Calculated properties

| crystal | symmetry | functional | volume [Å³ per atom] |
|---|---|---|---|
| Zr₂TiSe₆ | P3̄m1 | LDA | 20.1 |
| Co2ZrV2 | I4/mmm | PBEsol | 14.3 |